## α-cristobalite SiO2(101) surface with 4.9 single silanol groups per nm², band of the rock of CH3 bonded to N (mixed with the antisymmetric N-C stretch of CH3 bonded to N; the 4th highest in wavenumber of 4 such; one mode per cell) at the reacting site after the step O-H* + SiMe2(NMe2)2 → O-SiMe2(NMe2)* + HNMe2, 1.6 nm² per periodic cell
PBEsol results
remark: not checked against measurements; the product may have lower forms
infrared intensity (per cell, field normal to the surface): 1.0 km/mol

## NH2/NH-terminated β-Si3N4(10-10) (4.5 NH2 nm⁻², 4.5 NH nm⁻²), band of the bend of NH bonded to two Si (mixed with the antisymmetric Si-N stretch of NH bonded to two Si; 6 modes per cell), 1.3 nm² per periodic cell
HSE06-D3(BJ) results
remark: not checked against measurements
infrared intensity (per cell, field normal to the surface): 3.2 km/mol

## otherwise H-covered Si(110), band of the bend of SiH bonded to three Si (mixed with the wag of PH2 bonded to Si; 7 modes per cell) at the reacting site after the step PH3(g) → PH2* + H* (at two bonded surface atoms (bare Si and bare Si)), 1.3 nm² cell
r2SCAN+rVV10 results
remark: not checked against measurements; this method's intensities are noisy on Si and Ge, and weak ones by twofold or more; the product may have lower forms
infrared intensity (per cell, field normal to the surface): 6.7 km/mol

## bare ruthenium (0001) substrate, band of the up-and-down vibration of H bonded to three Ru (one mode per cell) at the reacting site after the step EtSH → SEt* + H* (EtSH dissociates at a bond to H), 1.0 nm² per periodic cell
r2SCAN+rVV10 results
remark: not checked against measurements; the product may have lower forms
infrared intensity (per cell, field normal to the surface): 0.0 km/mol

## hydroxylated monoclinic HfO2(-111), with 2.3 terminal OH and 2.3 bridging OH per nm², band of the bend of OH bonded to two Hf (mixed with the Hf-O stretch of OH bonded to two Hf; the 5th highest in wavenumber of 5 such; one mode per cell) at the reacting site after the step O-HfCl3* + H2O → O-HfCl2(OH)* + HCl (earlier: HfCl4 binds at O-H and loses Cl as HCl), 1.3 nm² cell
PBEsol results
remark: not checked against measurements; the product may have lower forms; rough, from few k-points
infrared intensity (per cell, summed over both in-plane directions): 120 km/mol

## AlN(10-10), with one NH2 on each top Al and one H on each top N, band of the rock of CH3 bonded to C (mixed with the rock of CH2 bonded to C and N; the 3rd highest in wavenumber of 3 such; 2 modes per cell) at the reacting site after the step N-H* + Hf(NEtMe)4 → N-Hf(NEtMe)3* + HNEtMe, 0.9 nm² cell
r2SCAN+rVV10 results
remark: not checked against measurements; noisy force constants; the product may have lower forms
infrared intensity (per cell, field normal to the surface): 2.5 km/mol

## OH-terminated monoclinic ZrO2(-111) (4.5 bridging OH nm⁻²), band of the skeletal bend at Zr bonded to seven O (mixed with the skeletal bend at Mo bonded to Cl and four O; 3 modes per cell) at the reacting site after the step O-H* + MoO2Cl2 → O-MoO2Cl* + HCl, 1.3 nm² per periodic cell
r2SCAN+rVV10 results
remark: not checked against measurements; the product may have lower forms; less sure, as it couples to atoms that were held
infrared intensity (per cell, field normal to the surface): 17 km/mol

## H-covered Ge(001)-2×1, with its top layer of Si, band of the bend of SiH bonded to two Ge (the higher in wavenumber of 2 such; one mode per cell) at the reacting site after the step H* + H* → H2(g) (with both atoms from the first of two neighbouring top atoms that aren't dimerised (SiH-H and SiH-H); each site atom also has an outer H), 2.6 nm² per periodic cell
rev-vdW-DF2 results
remark: not checked against measurements; the product may have lower forms
infrared intensity (per cell, field normal to the surface): 0.0 km/mol